Relaxed structures from a DFT study of Be on Ga's site at the threading mixed (a+c) dislocation in GaN (P63mc)

They can include metastable forms and reference structures, such as a clean host or a free molecule. Learned potentials proposed many of the starting structures, and made any amorphous part.

The defect in the dipole's cell (BeGa335N336, charge -1), relaxed in r2SCAN:
672
Lattice="19.2073 -19.3712 2.4399 18.9034 19.3712 -3.2153 0 0 10.3674" pbc="T T T"
N 16.953 11.995 -1.869
N 21.711 9.214 -1.772
N 20.169 11.985 -1.757
N 23.337 11.995 -1.791
N 15.48 14.843 -1.817
N 18.727 14.769 -1.661
Ga 13.676 10.169 -1.554
N 21.921 14.763 -1.636
Ga 28.051 7.443 -1.499
N 17.453 17.572 -1.45
Ga 26.454 10.16 -1.368
N 20.629 17.536 -1.435
Ga 16.893 10.121 -1.276
Ga 15.337 12.952 -1.322
Ga 24.92 7.422 -1.195
Ga 23.302 10.158 -1.176
Ga 24.939 12.914 -1.183
Ga 26.645 4.715 -1.119
Ga 18.55 7.351 -1.137
Ga 21.763 7.387 -1.081
Ga 20.116 10.134 -1.147
Ga 18.573 12.901 -1.13
Ga 21.775 12.908 -1.089
Ga 17.154 15.704 -1.005
Ga 20.345 4.612 -0.906
Ga 23.526 4.646 -0.931
Ga 20.358 15.674 -0.94
Ga 28.6 2.103 -0.792
Ga 25.471 1.914 -0.686
Ga 19.079 18.456 -0.721
Ga 35.325 0.991 -0.648
Ga 32.193 1.287 -0.641
Ga 19.148 1.822 -0.614
Ga 22.311 1.865 -0.623
Ga 30.317 -0.505 -0.491
N 32.536 4.834 -0.47
Ga 21.065 -0.928 -0.287
Ga 24.228 -0.888 -0.314
Ga 27.37 -0.805 -0.332
N 7.076 4.64 -0.282
Ga 34.111 3.828 -0.215
Ga 12.85 0.537 -0.12
N 10.349 4.575 -0.113
N 8.858 7.396 -0.064
Ga 26.217 -3.629 0.027
Ga 9.88 0.839 0.032
Ga 3.561 0.921 0.046
Ga 6.728 0.911 0.038
N 31.304 -4.392 0.109
N 10.521 10.208 0.097
Ga 29.491 -3.544 0.24
N 12.116 7.325 0.219
Ga 16.793 -3.804 0.322
Ga 5.436 3.695 0.26
Ga 8.649 3.663 0.33
N 29.548 4.814 0.274
N 13.709 4.411 0.401
N 27.98 7.474 0.443
N 13.72 10.181 0.419
Ga 7.206 6.469 0.452
Ga 11.923 3.575 0.557
Ga 10.425 6.414 0.638
N 15.328 7.283 0.592
N 26.405 10.185 0.577
N 15.374 12.969 0.646
Ga 31.272 -6.283 0.72
N 12.2 -4.778 0.728
Ga 31.215 4.126 0.671
N 16.916 10.123 0.69
Ga 15.396 -6.597 0.835
N 26.605 4.69 0.825
N 18.567 7.331 0.826
N 24.894 7.418 0.751
N 20.116 10.135 0.811
N 23.279 10.167 0.774
N 18.572 12.918 0.831
N 24.894 12.946 0.766
N 10.641 -7.444 0.888
N 17.135 4.505 0.934
Ga 29.613 6.609 0.897
N 21.763 7.375 0.874
Ga 12.079 9.208 0.864
N 21.75 12.928 0.865
N 33.483 -1.652 0.988
N 23.532 4.621 1.021
Ga 13.671 6.29 1.016
N 17.132 15.729 0.956
N 20.323 15.704 1.016
N 20.37 4.581 1.055
Ga 28.02 9.273 1.066
Ga 13.691 12.061 1.067
N 7.549 -7.388 1.238
Ga 13.844 -4.076 1.188
Ga 33.133 -3.525 1.24
N 28.652 2.019 1.158
Ga 15.275 9.177 1.188
N 19.042 18.495 1.233
Ga 12.275 -6.594 1.336
N 9.225 -4.669 1.269
N 35.358 1.031 1.312
N 32.24 1.334 1.3
N 19.174 1.778 1.345
N 22.34 1.832 1.335
N 25.503 1.873 1.273
Ga 26.509 6.532 1.32
Ga 24.881 9.249 1.345
Ga 16.931 11.984 1.348
N 30.294 -0.527 1.429
N 16.017 1.633 1.362
Ga 28.223 3.854 1.42
Ga 16.954 6.401 1.408
Ga 18.51 9.201 1.405
Ga 23.34 11.992 1.442
Ga 15.446 14.805 1.395
Ga 10.697 -9.254 1.502
N 6.158 -4.608 1.496
Ga 23.378 6.479 1.525
Ga 21.719 9.226 1.458
Ga 20.156 11.979 1.469
N 11.204 -1.988 1.567
N 24.25 -0.926 1.641
N 27.381 -0.852 1.618
Ga 15.622 3.504 1.602
Ga 20.194 6.451 1.554
Ga 18.699 14.75 1.56
Ga 21.9 14.748 1.592
N 8.058 -1.851 1.684
N 14.769 -1.362 1.712
N 17.909 -1.06 1.731
N 21.087 -0.967 1.671
Ga 35.14 -0.845 1.731
Ga 25.154 3.734 1.689
Ga 9.166 -6.51 1.782
N 4.894 -1.832 1.758
N 12.834 0.566 1.809
Ga 18.821 3.651 1.753
Ga 22.009 3.698 1.777
N 34.123 3.881 1.751
Ga 17.424 17.545 1.776
Ga 20.597 17.517 1.792
Ga 10.83 -3.828 1.851
Ga 32.11 -0.567 1.871
N 19.876 -3.752 2.026
N 23.036 -3.713 1.95
N 26.245 -3.673 1.989
N 3.591 0.943 2.002
N 6.755 0.939 1.993
N 9.896 0.88 1.984
Ga 27.175 1.04 1.99
Ga 30.383 1.531 2.023
N 23.065 -14.725 2.119
Ga 7.766 -3.711 2.135
Ga 17.677 0.826 2.113
Ga 20.816 0.909 2.087
Ga 23.982 0.951 2.053
Ga 33.848 2.034 2.088
N 19.895 -14.719 2.181
N 21.623 -6.487 2.192
N 24.817 -6.458 2.174
N 29.517 -3.562 2.189
N 5.465 3.719 2.218
N 21.627 -11.979 2.266
N 24.825 -11.969 2.25
N 23.268 -9.224 2.261
N 26.486 -9.197 2.32
N 28.057 -6.398 2.324
N 16.772 -3.883 2.259
Ga 4.628 -3.692 2.253
Ga 14.655 0.575 2.257
N 8.682 3.698 2.293
N 16.779 -14.646 2.361
N 18.472 -11.965 2.424
N 20.091 -9.246 2.358
N 18.472 -6.539 2.375
Ga 19.562 -1.886 2.446
Ga 22.725 -1.84 2.391
Ga 25.892 -1.786 2.384
Ga 29.062 -1.659 2.353
Ga 12.884 -1.41 2.412
Ga 9.706 -1.006 2.387
Ga 6.518 -0.932 2.45
N 7.23 6.488 2.412
Ga 19.597 -18.445 2.513
Ga 16.396 -2.037 2.539
Ga 3.343 -0.922 2.485
N 11.957 3.595 2.516
N 31.064 3.731 2.484
N 16.933 -9.254 2.617
N 10.462 6.431 2.606
Ga 21.464 -15.682 2.716
N 15.33 -11.926 2.747
N 31.339 -6.292 2.698
Ga 21.495 -4.623 2.694
Ga 24.674 -4.582 2.671
Ga 11.563 1.697 2.716
Ga 2.037 1.849 2.725
Ga 5.207 1.85 2.708
Ga 8.382 1.816 2.724
Ga 18.315 -15.669 2.817
Ga 23.216 -12.908 2.849
Ga 23.237 -7.371 2.845
N 15.337 -6.558 2.774
Ga 27.933 -4.492 2.797
N 29.556 6.523 2.839
N 12.116 9.199 2.837
Ga 20.053 -12.92 2.932
Ga 21.692 -10.155 2.936
Ga 24.872 -10.125 2.91
Ga 26.443 -7.325 2.901
Ga 18.389 -4.686 2.862
Ga 7.093 4.613 2.94
Ga 32.669 4.668 2.855
Ga 28.082 -10.112 3.035
N 13.783 -9.237 3.014
Ga 20.087 -7.412 2.952
N 13.725 -3.777 3.004
N 13.734 6.299 2.995
N 27.971 9.238 3.007
N 13.716 12.069 3.042
Ga 18.546 -10.165 3.114
Ga 29.678 -7.269 3.136
Ga 10.356 4.531 3.1
Ga 16.927 -12.885 3.161
N 12.194 -11.886 3.201
Ga 16.965 -7.444 3.235
N 33.114 -3.532 3.192
Ga 8.847 7.38 3.152
N 15.306 9.173 3.16
N 12.212 -6.526 3.276
Ga 15.317 -4.722 3.332
Ga 31.353 -4.416 3.344
N 26.451 6.487 3.264
N 24.852 9.232 3.292
Ga 10.487 10.198 3.308
N 16.953 11.996 3.315
Ga 15.408 -10.148 3.446
N 10.634 -9.204 3.445
N 28.119 3.752 3.362
N 16.98 6.38 3.374
Ga 12.078 7.301 3.428
N 18.524 9.196 3.367
N 21.711 9.215 3.412
N 20.169 11.986 3.427
N 23.337 11.995 3.393
N 15.479 14.845 3.367
N 15.543 3.521 3.534
Ga 29.747 4.723 3.547
N 20.183 6.426 3.511
N 23.342 6.447 3.477
N 18.726 14.771 3.523
N 21.92 14.764 3.547
Ga 13.826 -12.808 3.575
N 25.083 3.68 3.637
Ga 13.757 4.421 3.641
Ga 13.676 10.17 3.629
Ga 13.837 -7.449 3.673
N 9.104 -6.463 3.726
N 35.107 -0.808 3.683
N 18.774 3.621 3.711
N 21.955 3.655 3.731
Ga 28.056 7.437 3.681
N 20.626 17.538 3.749
N 17.448 17.578 3.735
N 10.735 -3.739 3.788
N 32.084 -0.56 3.807
Ga 15.296 7.292 3.802
Ga 26.456 10.157 3.816
Ga 12.264 -10.113 3.873
Ga 16.893 10.121 3.908
Ga 15.337 12.953 3.862
Ga 12.349 -4.73 3.973
N 20.759 0.86 4.04
N 23.914 0.896 4.009
N 27.094 0.976 3.951
N 30.288 1.352 3.954
N 33.833 2.11 4.04
Ga 18.551 7.351 4.046
Ga 24.922 7.422 3.989
Ga 20.116 10.134 4.037
Ga 23.303 10.158 4.008
Ga 24.94 12.913 4.001
Ga 10.707 -7.42 4.131
N 7.7 -3.661 4.081
N 17.626 0.788 4.063
Ga 17.089 4.556 4.148
Ga 26.638 4.716 4.067
Ga 21.764 7.387 4.103
Ga 18.572 12.903 4.054
Ga 21.775 12.908 4.095
N 4.578 -3.653 4.205
Ga 33.465 -1.713 4.21
N 14.619 0.55 4.191
Ga 17.152 15.709 4.179
Ga 20.357 15.676 4.243
N 22.672 -1.891 4.345
N 25.839 -1.846 4.339
N 28.978 -1.76 4.309
N 12.827 -1.328 4.348
N 9.647 -0.954 4.347
Ga 20.345 4.613 4.278
Ga 23.524 4.646 4.253
N 19.509 -1.939 4.401
N 3.296 -0.883 4.439
N 6.463 -0.886 4.406
Ga 28.602 2.094 4.395
N 19.627 -18.419 4.47
Ga 7.576 -7.388 4.479
Ga 9.254 -4.693 4.513
N 16.392 -2.114 4.49
Ga 35.317 0.997 4.545
Ga 25.472 1.912 4.496
Ga 19.076 18.46 4.464
N 21.446 -4.663 4.646
N 24.644 -4.617 4.631
Ga 32.198 1.287 4.55
Ga 15.991 1.71 4.584
Ga 19.148 1.822 4.569
Ga 22.311 1.865 4.56
N 21.489 -15.659 4.67
Ga 6.151 -4.623 4.732
Ga 30.321 -0.506 4.683
N 11.5 1.781 4.675
N 1.993 1.888 4.679
N 5.166 1.89 4.663
N 8.344 1.864 4.681
N 18.336 -15.64 4.769
N 23.229 -12.891 4.804
N 23.219 -7.386 4.801
N 18.314 -4.741 4.807
N 27.919 -4.545 4.768
Ga 11.15 -2.074 4.8
N 32.551 4.788 4.775
N 20.052 -12.9 4.883
N 21.681 -10.15 4.887
N 24.879 -10.122 4.869
N 20.045 -7.429 4.9
N 26.447 -7.342 4.865
Ga 8.025 -1.885 4.91
Ga 14.738 -1.284 4.95
Ga 21.065 -0.928 4.897
Ga 24.228 -0.888 4.87
Ga 27.371 -0.805 4.852
N 7.075 4.64 4.902
N 28.107 -10.113 5.001
Ga 4.863 -1.854 4.986
Ga 17.888 -0.999 4.953
N 16.904 -12.856 5.104
N 18.515 -10.16 5.059
N 29.713 -7.289 5.11
Ga 12.85 0.537 5.063
Ga 34.162 3.804 5.073
N 10.349 4.575 5.071
N 8.858 7.396 5.12
Ga 18.085 -17.5 5.228
N 16.899 -7.473 5.179
Ga 23.013 -3.678 5.177
Ga 26.217 -3.629 5.21
Ga 9.88 0.839 5.216
Ga 3.56 0.921 5.23
Ga 6.728 0.911 5.222
Ga 23.096 -14.752 5.348
N 15.202 -4.813 5.269
N 31.304 -4.392 5.292
Ga 19.863 -3.713 5.259
N 10.521 10.208 5.28
Ga 19.939 -14.756 5.415
N 15.353 -10.164 5.389
Ga 21.622 -6.463 5.424
Ga 24.8 -6.43 5.4
Ga 29.49 -3.545 5.422
Ga 5.436 3.695 5.444
N 12.116 7.325 5.402
N 13.755 -12.852 5.521
Ga 21.653 -11.993 5.499
Ga 24.833 -11.978 5.476
Ga 23.272 -9.216 5.49
Ga 26.471 -9.191 5.541
Ga 28.022 -6.375 5.542
Ga 16.793 -3.803 5.506
Ga 8.649 3.664 5.514
N 29.618 4.775 5.486
Ga 16.833 -14.709 5.59
Ga 20.114 -9.241 5.595
N 13.764 -7.481 5.613
Ga 18.493 -6.515 5.616
N 13.708 4.411 5.584
Ga 7.205 6.469 5.636
N 27.988 7.464 5.619
N 13.72 10.181 5.603
Ga 18.515 -11.991 5.662
Ga 11.923 3.576 5.741
N 12.202 -10.143 5.815
Ga 10.425 6.414 5.822
N 15.329 7.283 5.776
N 26.409 10.18 5.761
N 15.374 12.969 5.83
Ga 16.978 -9.275 5.861
Ga 31.272 -6.282 5.903
N 12.201 -4.775 5.912
N 24.899 7.416 5.935
N 16.917 10.123 5.874
N 24.896 12.944 5.95
Ga 15.387 -11.985 5.99
Ga 15.397 -6.593 6.019
Ga 31.291 4.127 6.026
N 26.617 4.687 6.008
N 18.568 7.33 6.01
Ga 12.079 9.208 6.048
N 20.116 10.135 5.994
N 23.281 10.166 5.958
N 18.573 12.917 6.014
N 21.751 12.928 6.049
N 10.641 -7.441 6.071
N 17.135 4.504 6.118
Ga 29.618 6.592 6.075
N 21.765 7.374 6.058
N 17.133 15.727 6.139
N 33.484 -1.65 6.172
N 20.372 4.58 6.238
N 23.537 4.62 6.205
Ga 13.671 6.29 6.2
Ga 28.024 9.265 6.249
N 20.324 15.704 6.2
Ga 13.842 -9.277 6.257
N 28.65 2.006 6.344
Ga 13.691 12.061 6.251
N 7.55 -7.389 6.423
Ga 13.844 -4.073 6.373
Ga 33.134 -3.523 6.425
Ga 15.275 9.176 6.372
N 19.043 18.494 6.418
Ga 12.286 -11.946 6.457
Ga 12.275 -6.591 6.521
N 9.224 -4.668 6.453
N 35.327 1.048 6.502
N 32.218 1.35 6.489
N 16.017 1.632 6.546
N 19.174 1.778 6.529
N 22.34 1.831 6.518
N 25.503 1.872 6.455
Ga 26.515 6.53 6.506
Ga 24.883 9.247 6.529
Ga 16.932 11.984 6.531
N 30.297 -0.541 6.609
Ga 28.236 3.846 6.598
Ga 16.954 6.401 6.591
Ga 18.511 9.201 6.589
Ga 21.72 9.225 6.641
Ga 23.341 11.991 6.626
Ga 15.447 14.804 6.578
Ga 10.697 -9.249 6.688
N 6.158 -4.608 6.68
Ga 20.195 6.451 6.737
Ga 23.381 6.478 6.709
Ga 20.157 11.978 6.652
Ga 18.7 14.748 6.744
N 11.203 -1.987 6.751
N 24.25 -0.926 6.825
N 27.382 -0.854 6.802
Ga 15.623 3.504 6.786
Ga 21.901 14.747 6.776
N 8.057 -1.851 6.868
N 4.893 -1.832 6.942
N 14.768 -1.363 6.896
N 17.909 -1.06 6.915
N 21.087 -0.968 6.854
Ga 35.136 -0.829 6.915
Ga 18.822 3.651 6.936
Ga 25.161 3.734 6.874
Ga 9.165 -6.509 6.966
Ga 10.83 -3.826 7.035
N 12.834 0.567 6.993
Ga 22.012 3.698 6.96
N 34.076 3.919 6.977
Ga 17.425 17.542 6.957
Ga 20.598 17.516 6.975
N 23.036 -3.713 7.134
Ga 32.119 -0.566 7.054
N 18.039 -17.453 7.182
N 19.875 -3.753 7.21
N 26.245 -3.674 7.173
N 3.587 0.945 7.186
N 6.753 0.939 7.177
N 9.895 0.88 7.168
Ga 23.981 0.951 7.237
Ga 27.167 1.037 7.178
Ga 30.353 1.46 7.194
N 23.065 -14.725 7.303
Ga 7.765 -3.711 7.319
Ga 17.677 0.826 7.297
Ga 20.816 0.909 7.27
Ga 33.8 2.1 7.305
N 19.895 -14.719 7.364
N 21.626 -11.98 7.45
N 24.825 -11.969 7.434
N 23.267 -9.225 7.445
N 21.622 -6.488 7.376
N 24.817 -6.459 7.358
N 16.772 -3.884 7.443
Ga 4.628 -3.691 7.437
N 29.517 -3.565 7.373
Ga 14.656 0.575 7.441
N 5.463 3.72 7.402
N 16.776 -14.649 7.532
N 20.09 -9.247 7.542
N 26.485 -9.197 7.504
N 28.057 -6.399 7.507
Ga 29.06 -1.666 7.541
N 8.681 3.698 7.477
N 18.469 -11.967 7.607
N 18.471 -6.541 7.559
Ga 19.561 -1.887 7.63
Ga 22.725 -1.84 7.574
Ga 25.892 -1.788 7.568
Ga 12.883 -1.408 7.595
Ga 9.705 -1.006 7.571
Ga 6.518 -0.931 7.634
N 7.229 6.488 7.596
Ga 19.595 -18.444 7.7
Ga 16.395 -2.038 7.723
Ga 3.341 -0.921 7.669
N 11.956 3.595 7.7
N 16.93 -9.26 7.803
N 31.192 3.844 7.818
N 10.461 6.431 7.789
Ga 21.464 -15.682 7.901
N 15.319 -11.943 7.934
N 31.339 -6.292 7.882
Ga 21.495 -4.624 7.878
Ga 24.674 -4.582 7.855
Ga 11.562 1.698 7.9
Ga 8.381 1.816 7.908
Ga 2.031 1.851 7.909
Ga 5.205 1.85 7.891
Ga 18.318 -15.667 8.007
Ga 23.216 -12.908 8.033
Ga 23.237 -7.371 8.029
N 15.338 -6.56 7.957
Ga 18.389 -4.688 8.046
Ga 27.932 -4.494 7.981
N 29.532 6.542 8.011
N 12.115 9.199 8.021
Ga 20.052 -12.92 8.118
Ga 21.692 -10.155 8.12
Ga 24.871 -10.126 8.094
Ga 20.086 -7.413 8.136
Ga 26.443 -7.325 8.084
Ga 7.092 4.613 8.123
Ga 28.082 -10.112 8.219
N 13.784 -9.24 8.197
N 13.726 -3.779 8.189
Be 32.509 4.802 8.155
N 13.734 6.299 8.178
N 27.967 9.242 8.191
N 13.716 12.068 8.225
Ga 16.927 -12.889 8.349
Ga 18.545 -10.168 8.3
Ga 29.678 -7.269 8.32
Ga 10.355 4.531 8.283
Ga 8.846 7.38 8.336
N 15.306 9.173 8.344
N 12.214 -11.899 8.396
Ga 16.963 -7.449 8.421
N 33.114 -3.531 8.376
N 12.213 -6.529 8.46
Ga 15.317 -4.725 8.516
Ga 31.354 -4.418 8.529
N 28.12 3.748 8.533
N 26.449 6.487 8.45
N 24.851 9.232 8.476
Ga 10.487 10.197 8.492
Ga 15.404 -10.161 8.634
N 10.637 -9.21 8.628
N 16.979 6.38 8.558
Ga 12.078 7.301 8.612
N 18.524 9.195 8.551
N 15.543 3.521 8.718
Ga 29.747 4.744 8.699
N 20.182 6.426 8.695
N 23.34 6.446 8.66
Ga 13.833 -12.838 8.823
N 25.084 3.681 8.82
Ga 13.757 4.421 8.825
Ga 13.838 -7.452 8.857
N 9.105 -6.465 8.91
N 35.109 -0.811 8.867
N 18.774 3.621 8.894
N 21.956 3.655 8.914
N 10.735 -3.741 8.971
N 32.081 -0.561 8.988
Ga 15.296 7.292 8.986
Ga 12.268 -10.119 9.06
N 27.093 0.976 9.137
N 30.281 1.35 9.131
Ga 12.349 -4.733 9.157
N 17.626 0.787 9.246
N 20.759 0.86 9.224
N 23.913 0.897 9.193
N 33.837 2.094 9.245
Ga 10.708 -7.424 9.315
N 7.701 -3.662 9.265
Ga 17.089 4.556 9.331
N 4.579 -3.654 9.389
Ga 33.464 -1.711 9.395
N 14.619 0.549 9.374
N 22.671 -1.891 9.529
N 25.838 -1.846 9.523
N 28.977 -1.761 9.494
N 12.827 -1.328 9.531
N 9.648 -0.954 9.531
N 19.509 -1.94 9.585
N 3.297 -0.883 9.623
N 6.463 -0.886 9.59
N 19.617 -18.414 9.656
Ga 7.578 -7.391 9.663
Ga 9.254 -4.695 9.696
N 16.392 -2.115 9.674
N 21.445 -4.663 9.83
N 24.644 -4.618 9.815
Ga 15.991 1.71 9.768
N 5.166 1.889 9.847
N 21.484 -15.657 9.855
Ga 6.152 -4.625 9.915
N 11.5 1.781 9.859
N 1.994 1.888 9.863
N 8.344 1.864 9.865
N 18.323 -15.631 9.955
N 23.228 -12.891 9.987
N 23.219 -7.386 9.984
N 26.447 -7.342 10.048
N 18.313 -4.744 9.992
N 27.92 -4.546 9.952
Ga 11.151 -2.075 9.983
N 20.049 -12.899 10.067
N 21.68 -10.15 10.071
N 24.878 -10.122 10.052
N 20.044 -7.43 10.083
Ga 8.025 -1.886 10.094
Ga 14.738 -1.285 10.133
Ga 17.888 -1 10.136
N 18.514 -10.162 10.244
N 28.107 -10.113 10.185
Ga 4.864 -1.854 10.17
N 16.9 -12.856 10.288
N 29.713 -7.289 10.293
Ga 18.065 -17.491 10.407
N 16.897 -7.48 10.364
Ga 19.862 -3.715 10.442
Ga 23.013 -3.678 10.361
Ga 23.093 -14.752 10.531
N 15.203 -4.817 10.453
Ga 19.928 -14.755 10.598
N 15.345 -10.185 10.574
Ga 21.622 -6.464 10.608
Ga 24.8 -6.43 10.583
Ga 21.65 -11.993 10.682
Ga 24.832 -11.978 10.659
Ga 23.271 -9.216 10.674
Ga 26.471 -9.191 10.725
Ga 28.022 -6.375 10.726
Ga 16.788 -14.709 10.782
N 13.74 -12.947 10.757
Ga 18.508 -11.993 10.846
Ga 20.112 -9.243 10.779
N 13.764 -7.486 10.798
Ga 18.49 -6.519 10.799
N 12.202 -10.15 10.998
Ga 16.969 -9.287 11.042
Ga 15.354 -12.024 11.171
Ga 13.841 -9.285 11.44
Ga 12.286 -11.968 11.621
N 18.042 -17.453 12.363
